Calculated properties

When the reaction [C4H9S]* + Mo(CO)6 → [C4H9S]Mo(CO)5* + CO at a full inhibitor layer of butanethiol (bound by BuSH → C4H9S* + ½ H2; 5.6 per nm²), less one molecule per cell, on bare TiN(100) (1.78 nm² cell, gas at 10 Pa) is calculated with transition-state theory on optB88-vdW//r2SCAN+rVV10 (remark: not checked against measurements; an unconfirmed saddle; the reference layer relaxed to a lower form; with estimated vibrations), the Arrhenius activation energy referenced to the adsorbed state at 250 °C is 2.63 eV, the base-10 logarithm of the unimolecular rate constant from the adsorbed state in s⁻¹ at 250 °C is -14.7, the log10 of the backward rate constant (s⁻¹) at 250 °C is 4.1 and the decadic logarithm of the reaction probability per incident molecule at 250 °C is -26.8.

When the reaction HfCl4 → HfCl3* + Cl* at a full inhibitor layer of pinacolborane (bound by HBpin → BC6H12O2* + ½ H2; 2.7 per nm²), less one molecule per cell, on clean (111) surface of copper (1.48 nm² slab cell, gas phase at 10 Pa) is calculated with transition-state theory on rev-vdW-DF2//r2SCAN+rVV10 (remark: not checked against measurements; an unconfirmed saddle; the inhibitors move aside, over an unknown barrier; with estimated vibrations), the Arrhenius activation energy referenced to the adsorbed state at 250 °C is 0.28 eV, the base-10 logarithm of the unimolecular rate constant from the adsorbed state in s⁻¹ at 250 °C is 10.4, the log10 of the backward rate constant (s⁻¹) at 250 °C is 7.3 and the log10 of the one-way (forward) rate per site in s⁻¹ at 250 °C, with no reverse reaction is 4.1.

When the reaction MoCl5 → MoCl4(Cl)* + Cl* (in which the surface's Si-Cl bond parts, with what it took from the surface in brackets) on Si(100)-(2×1):Cl with one Cl per dimer atom (1.18 nm² slab cell, gas phase at 10 Pa) is calculated with transition-state theory on HSE06-D3(BJ)//r2SCAN+rVV10 (remark: r2SCAN+rVV10 missed its lab check on sticking probabilities), the Arrhenius activation energy referenced to the adsorbed state at 250 °C is 0.81 eV, the base-10 logarithm of the unimolecular rate constant from the adsorbed state in s⁻¹ at 250 °C is 3.3, the log10 of the backward rate constant (s⁻¹) at 250 °C is 4.1 and the log10 of the one-way (forward) rate per site in s⁻¹ at 250 °C, with no reverse reaction is -5.1.

We ran transition-state theory on optB88-vdW//r2SCAN+rVV10 on the reaction Hf(NMe2)4 → C8H23HfN4* + H* (by C-H scission; Hf(NMe2)4 = tetrakis(dimethylamido)hafnium) at a full inhibitor layer of benzenethiol (bound by PhSH → C6H5S* + ½ H2; 2.0 per nm²), less one molecule per cell, on clean (110) surface of tungsten (1.48 nm² slab cell, gas phase at 10 Pa) (remark: not checked against measurements; with estimated vibrations) and found that its Arrhenius activation energy referenced to the adsorbed state at 250 °C is 0.57 eV, its base-10 logarithm of the unimolecular rate constant from the adsorbed state in s⁻¹ at 250 °C is 7.6, its log10 of the backward rate constant (s⁻¹) at 250 °C is 6.1 and its decadic logarithm of the reaction probability per incident molecule at 250 °C is 0.0.

We ran transition-state theory on HSE06-D3(BJ)//r2SCAN+rVV10 on the reaction O-H* + HfCl4 → O-HfCl3* + HCl at a full inhibitor layer of (tert-butyl)(dimethylamino)dimethylsilane (bound by SiMe2(tBu)(NMe2) + H* → SiC6H15* + C2H7N; 2.1 per nm²) on amorphous SiO2 with 4.1×10¹⁴ OH/cm² (1.45 nm² slab cell, gas phase at 10 Pa) (remark: not checked against measurements; one patch of a glass that a learned potential made; the slab has a lower form; with estimated vibrations) and found that its Arrhenius activation energy referenced to the adsorbed state at 250 °C is 0.84 eV, its base-10 logarithm of the unimolecular rate constant from the adsorbed state in s⁻¹ at 250 °C is 5.0, its log10 of the backward rate constant (s⁻¹) at 250 °C is 11.2 and its decadic logarithm of the reaction probability per incident molecule at 250 °C is -4.6.

We ran transition-state theory on HSE06-D3(BJ)//r2SCAN+rVV10 on the reaction O-H* + Hf(NMe2)4 → O-Hf(NMe2)3* + HNMe2 (Hf(NMe2)4 = tetrakis(dimethylamido)hafnium) at a full inhibitor layer of CF3C2H4SH (bound by CF3C2H4SH + OH* → C3H4SF3* + H2O; 3.3 per nm²) on amorphous HfO2 with 6.7×10¹⁴ OH/cm² (1.19 nm² slab cell, gas phase at 10 Pa) (remark: not checked against measurements; an unconfirmed saddle; one patch of a glass that a learned potential made; with estimated vibrations) and found that its Arrhenius activation energy referenced to the adsorbed state at 250 °C is 0.89 eV, its base-10 logarithm of the unimolecular rate constant from the adsorbed state in s⁻¹ at 250 °C is -1.4, its log10 of the backward rate constant (s⁻¹) at 250 °C is 10.5 and its decadic logarithm of the reaction probability per incident molecule at 250 °C is -13.7.

When the reaction [C6H6N]* + Ru(tmm)(CO)3 → [C6H6N]Ru(tmm)(CO)2* + CO (Ru(tmm)(CO)3 = tricarbonyl(trimethylenemethane)ruthenium) at a full inhibitor layer of aniline (bound by aniline → C6H6N* + H*; 2.7 per nm²) on bare amorphous Al2O3 (1.11 nm² cell, gas at 10 Pa) is calculated with transition-state theory on HSE06-D3(BJ)//r2SCAN+rVV10 (remark: not checked against measurements; an unconfirmed saddle; one patch of a glass that a learned potential made; with estimated vibrations), the Arrhenius activation energy referenced to the adsorbed state at 250 °C is 2.25 eV, the base-10 logarithm of the unimolecular rate constant from the adsorbed state in s⁻¹ at 250 °C is -7.5, the log10 of the backward rate constant (s⁻¹) at 250 °C is 6.1 and the decadic logarithm of the reaction probability per incident molecule at 250 °C is -15.8.

When the reaction Ru(EtCp)* + H2 → RuH(EtCp)* + H* (with that H on an atom that held the fragment) on amorphous MoO3 with 4.1 OH per nm² (a model of molybdenum's native oxide), carrying the product of O-H* + Ru(EtCp)(dmpd) → O-Ru(EtCp)* + Hdmpd (1.46 nm² slab cell, gas phase at 10 Pa) is calculated with transition-state theory on optB88-vdW//r2SCAN+rVV10 (remark: not checked against measurements; from a constrained structure, not a true saddle; one patch of a glass that a learned potential made; the precursor's own reaction is doubtful; with estimated vibrations), the Arrhenius activation energy referenced to the adsorbed state at 250 °C is 0.77 eV, the base-10 logarithm of the unimolecular rate constant from the adsorbed state in s⁻¹ at 250 °C is 3.4, the log10 of the backward rate constant (s⁻¹) at 250 °C is 6.9 and the log10 of the one-way (forward) rate per site in s⁻¹ at 250 °C, with no reverse reaction is -3.4.

When the reaction Ru(EtCp)(dmpd) → C14H19Ru* + H* (by C-H scission; Ru(EtCp)(dmpd) = (2,4-dimethylpentadienyl)(ethylcyclopentadienyl)ruthenium) at a full inhibitor layer of ethanol (bound by EtOH → C2H5O* + ½ H2; 5.7 per nm²), less one molecule per cell, on bare Ru(0001) (1.57 nm² cell, gas at 10 Pa) is calculated with transition-state theory on optB88-vdW//r2SCAN+rVV10 (remark: not checked against measurements; the inhibitors move aside, over an unknown barrier; with estimated vibrations), the Arrhenius activation energy referenced to the adsorbed state at 250 °C is 1.31 eV, the base-10 logarithm of the unimolecular rate constant from the adsorbed state in s⁻¹ at 250 °C is 1.3, the log10 of the backward rate constant (s⁻¹) at 250 °C is 4.7 and the decadic logarithm of the reaction probability per incident molecule at 250 °C is -11.1.

When the reaction [C8H17O3P]H* + HfCp(NMe2)3 → [C8H17O3P]Hf(C5H5)(NMe2)2* + HNMe2 (HfCp(NMe2)3 = (cyclopentadienyl)tris(dimethylamido)hafnium) at a full inhibitor layer of octylphosphonic acid (bound by OctPO3H2 + NH2* → PC8H18O3* + NH3; 4.3 per nm²), less one molecule per cell, on a-Si3N4 slab terminated by NH2 (4.3 nm⁻²) and NH (4.3 nm⁻²) (1.16 nm² slab cell, gas phase at 10 Pa) is calculated with transition-state theory on ωB97M-V//r2SCAN+rVV10 (remark: not checked against measurements; its edge-sharing tetrahedra may be unusually reactive; one patch of a glass that a learned potential made; the reference layer relaxed to a lower form; the slab has a lower form; with estimated vibrations), the Arrhenius activation energy referenced to the adsorbed state at 250 °C is 1.31 eV, the base-10 logarithm of the unimolecular rate constant from the adsorbed state in s⁻¹ at 250 °C is -3.6, the log10 of the backward rate constant (s⁻¹) at 250 °C is -3.4, the activation energy from the local Arrhenius slope for gaseous product desorption at 250 °C is 0.89 eV, the log10(k_des/s⁻¹) of the gaseous product at 250 °C is 9.8 and the decadic logarithm of the reaction probability per incident molecule at 250 °C is -15.6.